Calculated properties

At the r2SCAN+U level, KCu$_3$Ni$_3$Sc(P$_2$O$_7$)$_4$ (P1) shows a calculated bandgap energy of 1.41 eV.
According to PBEsol, the (111) face of calcium palladium boride (Ca$_2$Pd$_6$B) (Fm$\bar{3}$m) has a workfunction of 4.01 eV.
According to r2SCAN, intermetallic TaGaAl$_2$ (I$\bar{4}$m2) has a volumetric mass density of 8.16 g/cc, an energy relative to the most stable decomposition products of 37 meV/atom, a cohesive energy per atom of 4.81 eV per atom and a DOS at the Fermi level of 0.15 per eV per atom.
At the r2SCAN+rVV10 level, AlTaO$_4$ (aluminum tantalate) (C2/m) shows a compression modulus of 205 GPa.
At the r2SCAN level, tantalum tungsten carbide (Ta$_5$W$_2$C$_5$) (I4/mmm) shows an average volume per atom of 12.0 Å^3/atom.
At the HSE06, as a correction to r2SCAN+rVV10 level, V$_2$O$_3$(SO$_4$)$_2$(001) (C2) shows an IP (HSE06) of 10.56 eV and an EA (HSE06, most stable surface) of 8.02 eV.
According to r2SCAN+rVV10, Ga7Te10 (R32) has a net magnetization of 0.00 Bohr magnetons per atom.
According to r2SCAN, LiLa2NbO6 (P21/c) has a net magnetization of 0.00 Bohr magnetons per atom.
At the r2SCAN level, L12 YPt$_3$(211) (Pm$\bar{3}$m) shows a surface formation energy of 1.90 J/m^2.
According to r2SCAN, Ca6Cd2As2S5 (Cmmm) has a net magnetization of 0.00 Bohr magnetons per atom.
According to r2SCAN, TiTaVIr$_3$Ge$_2$Bi (Cm) has a G of 68 GPa and a Young's modulus E of 181 GPa.
At the r2SCAN+rVV10 level, titanium ruthenium tin silicide (Ti$_2$Ru$_4$SnSi) (I4$_1$/amd) shows a volumetric mass density of 9.48 g/cc, an energy relative to the most stable decomposition products of 23 meV/atom and a cohesive energy per atom of 6.41 eV per atom.
At the r2SCAN level, the (100) surface of Tb3AlBr3 (Pm-3m) shows a r2SCAN E$_{ads}$(H$_2$, molecular) of -0.30 eV.
At the r2SCAN+U level, potassium nickel vanadium oxide (KNiVO$_4$) (R$\bar{3}$) shows an average volume per atom of 14.9 Å^3/atom.
According to HSEsol, magnesium zinc gallium selenide (Mg$_{12}$Zn$_3$GaSe$_{16}$) (R3m) has a calculated E$_g$ (with SOC) of 1.34 eV, a volumetric mass density of 3.76 g/cc and an energy relative to the most stable decomposition products of 66 meV/atom.
According to r2SCAN, intermetallic Ca$_5$Al$_2$(101) (Ibam) has a workfunction of 2.91 eV.
According to HSE06, LiBa$_4$B$_3$N$_6$ (Im$\bar{3}$m) has a calculated bandgap energy of 3.27 eV.
According to r2SCAN, the (110) face of lanthanum aluminum bromide (La$_3$AlBr$_3$) (I4$_1$32) has a r2SCAN E$_{ads}$(H$_2$, molecular) of -0.22 eV.
At the r2SCAN level, intermetallic LaGa$_6$ (C2/m) shows a ΔH$_f$ of -0.42 eV per atom.
At the RPBE level, intermetallic TaW$_2$Pd(001) (P4/nmm) (remark: on (001), O next to Pd, H to Pd and Ta) shows a RPBE dissociative adsorption energy of H$_2$O (adjacent fragments) of 0.25 eV.
At the r2SCAN level, SnGe$_{25}$Si$_{14}$(100) (P$\bar{4}$) shows a surface formation energy of 1.23 J/m^2.
According to r2SCAN+rVV10, MgAl2Te4 (Aem2) has a volumetric mass density of 4.34 g/cc, an energy relative to the most stable decomposition products of 14 meV/atom and a cohesive energy per atom of 3.43 eV per atom.
At the RPA, on RPBE's structures level, intermetallic Pr$_2$IrAg(001) (P2$_1$/m) (sites: 1) shows a RPA adsorption energy of H of -0.28 eV.
At the HSE06 level, KCuSi$_{10}$O$_{21}$ (P2/c) shows a calculated direct gap E$_g$^dir of 3.20 eV.
According to r2SCAN, intermetallic Li$_3$Sn (Fm$\bar{3}$m) has an average volume per atom of 17.7 Å^3/atom.
At the RPBE level, the (010) surface of MgBe2S3 (Cc) shows an E$_{ads}$(H) from RPBE of 1.81 eV.
At the HSE06 level, Zr$_{12}$Sn$_2$TcSiO$_{32}$ (P1) shows a calculated bandgap energy of 3.63 eV.
According to r2SCAN+rVV10, LiMg$_2$AsI$_2$ (P$\bar{3}$m1) has a ΔH$_f$ of -1.05 eV per atom.
According to DD-r2SCANH with spin-orbit coupling, hafnium tin oxide (Hf$_2$Sn$_3$O$_{10}$) (Cmmm) has an offset of the lowest direct gap above the band gap computed with DD-r²SCANH of 0.00 eV.
Measurements on As2Se3 (phase not stated) find a formation enthalpy of -102.6 kJ/mol. At the HSE06+D3 level, As$_2$Se$_3$ (arsenic triselenide) (C2) shows a ΔH$_f$ of -0.10 eV per atom.
At the HSE06 level, SrZrSe3 (Pnma) shows a ΔH$_f$ of -1.81 eV per atom.
At the r2SCAN level, the (112) surface of Mg2Ni3Pt (Cmcm) shows a surface formation energy of 1.64 J/m^2.